Simulation summary

Crystal, Space group, Method, Modulus of rigidity [GPa], E [GPa], measured
Mo2 Ru1 Se4, P-1, r²SCAN+rVV10, 33, 82, -
Ga1 Ni1 Sc2 Si5, Amm2, DFT-r2SCAN, 66, 162, -
Si3 Zr5, I4/mcm, DFT-r2SCAN, 61, 158, Si3 Zr5 (P63/mcm): Young's modulus = 220 GPa
Mn1 Te7 Y4, Cm, DFT-r2SCAN, 24, 61, -
Hf1 Ir1 Si1, Pnma, DFT-r2SCAN, 124, 314, -
BiGeTe3, P-31m, r²SCAN+rVV10, 13, 33, -
Ge1 S1 Se1, I2₁2₁2₁, r²SCAN+rVV10, 16, 39, -
Nb3 Ti5, P4/mmm, DFT-r2SCAN, 20, 56, -
C2 Co3 O10 Se2, C2/m, r²SCAN+rVV10, 31, 82, -
Ca2Ru3Ir2B4, Fmmm, DFT-r2SCAN, 83, 216, -
Hf4 N8 Sc3, C2/m, DFT-r2SCAN, 168, 403, -
Zr5Sb3S, P63/mcm, DFT-PBEsol, 66, 169, -